First-principles data

compound & symmetry & method & remark & result \\
\hline
PdCuSb2 & P-3m1 & r2SCAN meta-GGA & - & worst-axis resistivity scaling figure of merit ρ$_{0}$ × λ 13.2 ×10⁻¹⁶ Ω m² \\
tetragonal Sr$_{5}$Zn$_{2}$Bi & I4/mcm & r2SCAN meta-GGA & metallic, and in good metals electrons carry most of the heat & K/G 3.01; P-wave velocity V$_{P}$ 2.83 km/s; shear-wave speed c$_{s}$ 1.36 km/s; mean acoustic wave velocity 1.53 km/s; Debye temp. 137 K; κ$_{min}$ 0.28 W/(m·K) \\
rhombohedral K$_{3}$LiPb$_{3}$O$_{8}$ & R$\bar{3}$m & r2SCAN meta-GGA & - & K/G 1.87; P-wave velocity V$_{P}$ 4.44 km/s; shear-wave speed c$_{s}$ 2.48 km/s; mean acoustic wave velocity 2.76 km/s; Debye temp. 329 K; κ$_{min}$ 0.84 W/(m·K) \\
orthorhombic TiMnPt$_{2}$ & Pmmm & r2SCAN meta-GGA & - & worst-axis resistivity scaling figure of merit ρ$_{0}$ × λ 17.7 ×10⁻¹⁶ Ω m² \\
orthorhombic BaCaMnTe$_{3}$ & Pnma & r2SCAN meta-GGA & - & mean-field critical temperature 158 K; paramagnetic Curie temperature θ$_{p}$ -194 K; total magnon bandwidth W$_{mag}$ 18 meV \\
Cs2NaGdCl6 & Fm-3m & HSE06 hybrid DFT & - & calculated band-gap energy 6.3 eV \\
orthorhombic Mg$_{5}$PdAg$_{6}$ & Immm & r2SCAN meta-GGA & - & interband part of Im ε(ω) at a photon energy of 3 eV 5.5; interband part of Im ε(ω) at a photon energy of 5 eV 3.0 \\
LiNpSe2 & R-3m & r2SCAN meta-GGA & - & volume 25 A^3/atom \\
hexagonal HfTiCSe & P$\bar{6}$m2 & r2SCAN meta-GGA & - & unsigned quadrupole coupling constant (QCC) of Ti 3.64 MHz; highest ν$_{NQR}$(Ti) 0.779 MHz; carbon electric field gradient (V$_{zz}$) 0.31 ×10²¹ V/m²; EFG asymmetry parameter η at the C site 0.00 \\
tetragonal Sr$_{5}$Sb$_{3}$O & I4/mcm & HSE06 hybrid DFT & - & calculated band-gap energy 0.3 eV \\
monoclinic BaCO$_{3}$ & - & r2SCAN meta-GGA & - & effective hole mass parallel to b 2.1 m_e; hole effective mass at 20° from the normal to the bc plane 2.3 m_e; effective mass of holes at 20° to the c-axis 11 m_e \\
La3Rh4Ga2 & C2/m & r2SCAN meta-GGA & - & La 5d PDOS per atom integrated over occupied states 2.0; occupied La 5d band centre relative to E$_{F}$ -2.36 eV; La 4f PDOS per atom integrated over occupied states 0.2; occupied La 4f band centre relative to E$_{F}$ -1.83 eV; Rh 4d PDOS per atom integrated over occupied states 8.4; occupied Rh 4d band centre relative to E$_{F}$ -2.38 eV \\